Simulation summary

Crystal & Space group & Case & Method & Remark & Result \\
\hline
cubic C & Fd$\bar{3}$m & pair made of substitutional Ge and substitutional Be, charge -1, spin 1/2, about C3v symmetry, nucleus: Ge with 3 C at 1.80 Å and 1 Be at 1.88 Å, part of the defect and with the most spin & HSE & the isotropic part lacks core polarization & a$_{iso}$(⁷³Ge) -286 MHz; uniaxial part (A∥ − A$_{iso}$)/2 of the Ge-73 hyperfine tensor -26.4 MHz \\
amorphous oxide of In and Zn in the atomic ratio 1:3 & - & Zn atom (bonded to 5 O; 3.10 Å from the defect) at an O vacancy holding one H (charge -1; as H on metal; the missing O was bonded to 1 In and 3 Zn; nearest metals Zn at 1.9 Å, Zn at 2.0 Å, Zn at 2.1 Å, In at 2.2 Å and Zn at 3.1 Å) & r²SCAN & not checked against measurements; a learned potential made the glass; it may ionize in a larger cell; metals trap two of the electrons, and in HSE06 such forms are almost never as stable as charge +1; without the cell's charged background, about 0.2 eV higher per unit of positive charge; with the core hole its sign may differ & initial-state Zn 1s core-level binding energy shift relative to the Zn average in the defect-free film 0.35 eV; initial-state contribution to the Zn 1s binding energy shift, referenced to the same atom with no defect present 0.07 eV \\
clean (0001) surface of cobalt & - & N atom (bonded to 2 C) of intact adsorbed 1,2,4-triazole, coverage 1.19 per nm² & r2SCAN ΔSCF on r2SCAN+rVV10 geometries & not checked against measurements & initial-state part of the N 1s shift (relative to N bonded to 2 C in gaseous triazole, after adding the adsorbate-free surface's work function) 1.46 eV \\
beta-Ga$_2$O$_3$(010) bearing 5.8 terminal OH/nm² and 5.8 bridging OH/nm² & - & etch step *Ga + *OH + HBr(g) → *Ga-Br + H2O(g) (HBr turning OH into H2O), 1.37 nm² cell & r2SCAN+rVV10 & the saddle covers only a later part of the step & calculated electronic band gap of the thin slab in the transition structure, with surface states included 2.58 eV \\